PBEsol on HSE06 geometries run on BN (space group F-43m), C on N's site, charge 0, spin 1/2, about C3v symmetry, nucleus: B with 3 N at 1.53 to 1.54 Å and 1 C at 1.74 Å, 1.74 Å from the atom with the most spin finished: isotropic ¹¹B hyperfine coupling a = 23.0 MHz, axial ¹¹B hyperfine coupling b (A∥ = a + 2b) = 12.8 MHz, quadrupole coupling eQVzz/h of ¹¹B = 0.67 MHz, net spin on the atom (in its Voronoi cell) = 0.120 electrons